Simulation summary

* ThSbSe in P4/nmm: DFT-PBEsol bulk elastic modulus 88 GPa
* orthorhombic SnGe2S3 in Immm: DFT-PBEsol atomic volume 21 Å³ per atom
* monoclinic Al6Sb5As in Pm, -1.5% uniaxial deformation along [100]: DFT-PBEsol electron band mass 0.15 m0
* Pb3Si3N8 in Pm: WC atomic volume 14 Å³ per atom
* orthorhombic Sn2CO6 in C222: SCAN (remark: doubtful: it includes the strain energy of another functional's geometry) E_form -1.2 eV/atom
* trigonal ordered In0.25Ga0.75S in P3m1: hybrid DFT (HSE06) calculated band gap 2.1 eV
* SnZrS2Se2, 2D sheet, biaxially strained in plane by -1%: PET-MAD-S 1.6 (machine-learned potential) E_strained − E_unstrained 2.146 meV/atom, average in-plane stress (tensile positive) -0.853 N/m
* monoclinic ordered Sn0.5Ge0.5Te in Cm, strained +2.4% in shear between [001] and [010]: hybrid DFT (HSE06) calculated band gap 0.3 eV